DFT results

When Mg2SiO4 (forsterite, Pnma) is measured, the band gap is 7.8 eV. With DFT (r2SCAN), we obtain for Mg$_{2}$SiO$_{4}$ (space group I-42d, #122) a theoretical band gap E$_{g}$ of 5.3 eV.